Calculated properties

Hg2Zn3S4Se (I-4m2) was studied in HSE06, where its electron band mass equals 0.14 m0.